Sr2Ag2SbP [P-6m2, No. 187], at 600 K / r2SCAN+rVV10 / median free path (heat carriers): 7.7 nm / median speed (heat carriers): 2.1 km/s / median lifetime (heat carriers): 3.6 ps
ZnPdScO4 [C2/c, No. 15], at 600 K / r2SCAN / median free path (heat carriers): 58 nm / median speed (heat carriers): 3.1 km/s / median lifetime (heat carriers): 16 ps
ScFe2Si2 [Pbcm], at 300 K / r2SCAN / median free path (heat carriers): 42 nm / median speed (heat carriers): 4.0 km/s / median lifetime (heat carriers): 9.5 ps
Mg2ZnBN3 [P63/mmc], at 600 K / r2SCAN / median free path (heat carriers): 16 nm / median speed (heat carriers): 3.5 km/s / median lifetime (heat carriers): 4.8 ps
double perovskite Ba2ErSbO6, at 600 K / r2SCAN / median free path (heat carriers): 4.3 nm / median speed (heat carriers): 2.8 km/s / median lifetime (heat carriers): 2.1 ps
GaCrSbO6 [P42nm, No. 102], at 300 K / r2SCAN+U / median free path (heat carriers): 46 nm / median speed (heat carriers): 3.9 km/s / median lifetime (heat carriers): 9.9 ps
Sr2MnO3F [P4/nmm, No. 129], at 300 K / r2SCAN+U / median free path (heat carriers): 7.7 nm / median speed (heat carriers): 3.2 km/s / median lifetime (heat carriers): 2.8 ps
CaBiO3 [R3, No. 146], at 600 K / r2SCAN / median free path (heat carriers): 22 nm / median speed (heat carriers): 2.4 km/s / median lifetime (heat carriers): 7.5 ps
Ga2CrVO6 [R3], at 300 K / r2SCAN+U / median free path (heat carriers): 40 nm / median speed (heat carriers): 4.1 km/s / median lifetime (heat carriers): 8.8 ps
ThSe3 [P21/m], at 600 K / r2SCAN+rVV10 / median free path (heat carriers): 16 nm / median speed (heat carriers): 1.4 km/s / median lifetime (heat carriers): 9.7 ps
CuNiFeF6 [P42nm, No. 102], at 300 K / r2SCAN+U / median free path (heat carriers): 7.8 nm / median speed (heat carriers): 2.7 km/s / median lifetime (heat carriers): 2.6 ps
BaTiIrO6 [P312, No. 149], at 600 K / r2SCAN / median free path (heat carriers): 7.5 nm / median speed (heat carriers): 2.5 km/s / median lifetime (heat carriers): 3.2 ps
La3CoO6 [Cmc21, No. 36], at 600 K / r2SCAN+U / median free path (heat carriers): 19 nm / median speed (heat carriers): 2.5 km/s / median lifetime (heat carriers): 5.3 ps
SrCa2Te3 [Immm, No. 71], at 600 K / r2SCAN+rVV10 / median free path (heat carriers): 19 nm / median speed (heat carriers): 1.9 km/s / median lifetime (heat carriers): 9.1 ps
Li2CdGeS4 [Pmn21], at 600 K / r2SCAN / median free path (heat carriers): 47 nm / median speed (heat carriers): 2.0 km/s / median lifetime (heat carriers): 20 ps
YS2 [P21/c], at 300 K / r2SCAN / median free path (heat carriers): 13 nm / median speed (heat carriers): 2.8 km/s / median lifetime (heat carriers): 4.5 ps
Na2PtH4 [I4/mmm, No. 139], at 300 K / r2SCAN / median free path (heat carriers): 17 nm / median speed (heat carriers): 1.7 km/s / median lifetime (heat carriers): 10 ps
Ca2Zn2P3 [C2/m, No. 12], at 600 K / r2SCAN / median free path (heat carriers): 15 nm / median speed (heat carriers): 3.0 km/s / median lifetime (heat carriers): 4.4 ps
Zn2P2S7 [C2, No. 5], at 300 K / r2SCAN / median free path (heat carriers): 94 nm / median speed (heat carriers): 2.7 km/s / median lifetime (heat carriers): 31 ps
x-Ca2SiO4 [P21/c], at 300 K / r2SCAN / median free path (heat carriers): 3.8 nm / median speed (heat carriers): 2.6 km/s / median lifetime (heat carriers): 1.5 ps
Mn2CrVSe6 [R3, No. 146], at 300 K / r2SCAN / median free path (heat carriers): 38 nm / median speed (heat carriers): 2.3 km/s / median lifetime (heat carriers): 16 ps
Y6CrSi2S14 [P1, No. 1], at 600 K / r2SCAN / median free path (heat carriers): 16 nm / median speed (heat carriers): 3.0 km/s / median lifetime (heat carriers): 4.0 ps
La2CoCrO6 [R-3, No. 148], at 300 K / r2SCAN+U / median free path (heat carriers): 8.4 nm / median speed (heat carriers): 3.0 km/s / median lifetime (heat carriers): 3.5 ps
MnSiN2 (manganese silicon nitride) [Pna21, No. 33], at 600 K / r2SCAN / median free path (heat carriers): 160 nm / median speed (heat carriers): 4.3 km/s / median lifetime (heat carriers): 31 ps